LDA gives CuNaSe (space group P4/nmm, No. 129) (ε = +2% along [110], all other strain components zero) a minimum optical phonon frequency ω_min at the Γ point (imaginary modes negative) of 50.35 cm-1.

GFN1-xTB (tight binding) gives CdGa4O8Zn (space group F-43m, No. 216) (-2.4% equibiaxial strain in (110)) a strain energy per atom of 6.113 meV per atom and a mean in-plane normal stress in the tension-positive convention of -3.474 GPa.

PBE+D3(BJ) predicts that InGa2AlO6 (space group R3) (+0.5% biaxial strain in the (0001) plane) has a calculated min. direct gap of 2.480 eV.

BLYP predicts that YSc3Al3N7 (space group R3m) has a calculated min. direct gap of 1.255 eV.